Ca2ScMoO6 (C2/m), V substituting for Mo, 1 in 4
functional: HSE06
average DOS within approximately ±0.4 eV of the Fermi level: 0.130 states/eV per atom
spin polarization near the Fermi level: 41.14 %
total spin magnetic moment of the cell: 3 μB
highest spin moment of any atom: 0.847 μB

WAlC2 (P3m1), N substituting for C (next to 1 Al and 3 W), 1 in 18
functional: r²SCAN
cell length a: 3.299 angstrom
length of lattice vector c: 5.328 angstrom
average distance from the impurity site to the 4 nearest atoms: 2.023 angstrom
atomic volume change ΔΩ/Ω<sub>0</sub>: -0.460 %

ScRbCs<sub>2</sub>F<sub>6</sub> (Fm-3m, no. 225)
functional: SevenNet-0 (machine-learned potential)
average volume per atom: 21.6 Å3/atom

ZnCd<sub>4</sub>SeTe<sub>4</sub> (Cm, no. 8), neutral V<sub>Te</sub> defect (site 2 of 4), calculated in a cell of 30 atoms
functional: DD-r²SCANH
calculated width of the largest electronic gap close to E<sub>F</sub>: 2.067 eV
calculated HOMO-LUMO gap: 2.067 eV